- interstitial H at the coincidence interface of C54 TiSi2(001) with Ta-terminated WC-type TaN(0001), one solute atom per 1.38 nm², matched at 7:19 surface cells, rotated by 4.2°, TaN strained by -1.2% and -1.8%, with a the shortest axis and c the longest: r2SCAN (remark: not checked against measurements; an idealized interface, with no sites tried inside the TaN; the host has moments that may be an artifact; the conductor would break within itself first) free-surface segregation energy from an interstitial site in bulk TiSi2 (negative if bound) (solute on the TaN fracture surface) -1.99 eV
- interstitial H at the coincidence interface of C54 TiSi2(001) with Si-terminated 3C-SiC(111), one solute atom per 0.59 nm², matched at 3:7 surface cells, rotated by 10.7°, SiC strained by 1.6% and 1%, with a the shortest axis and c the longest: r2SCAN (remark: not checked against measurements; an idealized interface, with no sites tried inside the SiC) free-surface segregation energy from an interstitial site in bulk TiSi2 (negative if bound) (solute on the TiSi2 fracture surface) -0.78 eV
- interstitial F at the metastable form of the coincidence interface of C54 TiSi2(001) with N-terminated wurtzite AlN(000-1), one solute atom per 0.79 nm², matched at 4:9 surface cells, rotated by 0.1°, AlN strained by 2.5% and 1.9%, with a the shortest axis and c the longest: r2SCAN (remark: not checked against measurements; an idealized interface, with no sites tried inside the AlN; the clean interface may be only metastable; a lower, rearranged form on a fracture surface isn't counted; the conductor would break within itself first) free-surface segregation energy from an interstitial site in bulk TiSi2 (negative if bound) (solute on the TiSi2 fracture surface) -4.74 eV
- interstitial N at the coincidence interface of C54 TiSi2(001) with Ru(0001), solute coverage of one atom per 0.79 nm², 1 surface cells matched to 3, twisted by 29.9°, Ru under 2% and 1.4% strain, shortest axis taken as a and longest as c: r2SCAN (remark: not checked against measurements; an idealized interface, with no sites tried inside the Ru; the conductor would break within itself first) free-surface segregation energy from an interstitial site in bulk TiSi2 (negative if bound) (solute on the Ru fracture surface) -1.83 eV